Simulation summary

With r2SCAN on r2SCAN+rVV10 geometries, we obtain for an O atom (in C3H9HfO3; bonded to C and Hf; accepting an H bond from O; one of 2 alike) of reacted Hf(OMe)4 (split into C3H9HfO3 (on O and Si) and CH3O (on Si)) on dried non-crystalline SiO2 with strained, surface-exposed Si and free OH at an areal density of 1.4 nm⁻² (at a coverage of 0.69/nm²) (remark: one small patch, and a learned potential made the glass; the surface is metastable, as it has a lower form; other products may be lower) a Bader charge of O (ground state) of -1.25 e, a Bader charge of O (with the core hole, counting its charge) of -0.72 e, an adsorbate's gain of Bader electrons with the core hole (which overstates the charge transfer) of 0.19 and a range of the initial-state O 1s shifts over the like atoms (highest less lowest) of 0.20 eV.